formula, space group, system, method, work function [eV], measured
Ca3Ge3Tl2 (1 0 0) surface, Pnma, -, DFT (r2SCAN), 3.6, -
N3NdTh2 (1 0 3) surface, Fddd, -, DFT (r2SCAN), 2.0, -
CoFe2Ga (2 1 0) surface, F-43m, -, DFT (r2SCAN), 4.3, -
CeCuGe2, Cmcm, (131) surface, DFT (r2SCAN), 3.8, -
BaGa2Pd3 (11-21) surface, P6/mmm, -, DFT (r2SCAN), 3.5, -
B6Nb5 (1 3 1) surface, Cmmm, -, DFT (r2SCAN), 4.2, -
lead molybdenum sulfide (01-12) surface, R-3, -, DFT (r2SCAN), 5.3, -
AuHfRh2 (1 1 0) surface, P4/mmm, -, DFT (r2SCAN), 4.3, -
NiYZn (1 0 2) surface, Pnma, nonmagnetic calculation, DFT (r2SCAN), 3.4, -
Heusler GaNi2Ti (2 1 1) surface, Fm-3m, nonmagnetic calculation, DFT (PBEsol), 4.1, -
Bi4GaIn3 (2 1 0) surface, P-43m, -, r²SCAN+rVV10, 4.2, -
CuPd3 (1 1 2) surface, I4/mmm, -, DFT (r2SCAN), 5.1, -
palladium silicide (1 0 1) surface, I4/mmm, -, DFT (r2SCAN), 4.4, Pd2Si (P-62m): work function = 5.1 eV
Fe3InGe2, P6/mmm, (20-21) surface, DFT (r2SCAN), 4.3, -
praseodymium monosilicide (0 0 1) surface, Pnma, -, DFT (r2SCAN), 2.8, -
Pd2SrY (1 0 0) surface, P21/m, -, r²SCAN+rVV10, 2.6, -